Calculated properties

Compound & Symmetry & Functional & Energy relative to the hcp structure [meV/atom] \\
\hline
cubic Kr & Im-3m, no. 229 & MACE-MPA-0+D3(BJ) (machine-learned potential) & -3.47 \\